Mn3Ga2Si4 (space group Cmcm)
functional: PBEsol
formation energy: -0.37 eV per atom

YAgTa2Te6 (space group P-1)
functional: r2SCAN+rVV10
density: 7.73 g/cm³
energy above competing phases: 39 meV/atom
states at Fermi level: 0.33 per eV per atom

NaMoSi2O6 (space group P-1), (01-1) slab
functional: r2SCAN
remark: perhaps lowered by a distortion
surface energy: 1.23 J/m²

LuAl3O6 (space group P4/nmm)
functional: r2SCAN
calculated least direct gap: 1.47 eV

Y4Co19Ir (space group Amm2)
functional: r2SCAN
self-consistent anisotropy field in r2SCAN: 9.2 T
self-consistent magnetic hardness κ in r2SCAN: 2.05
self-consistent bound on the energy product in r2SCAN: 236 kJ/m³
magnetisation μ0M in r2SCAN: 1.09 T

BaWCu2 (space group Pmmn)
functional: r2SCAN
magnetic moment: 0.00 μB per atom

NiSi2Se5F (space group Pc)
functional: r2SCAN+rVV10
density: 4.16 g/cm³
energy above competing phases: 74 meV/atom
cohesive energy: 4.01 eV/atom

Cr2CoGa2 (space group I4/mmm)
functional: BEEF-vdW
density: 7.89 g/cm³
energy above competing phases: 36 meV/atom
states at Fermi level: 0.63 per eV per atom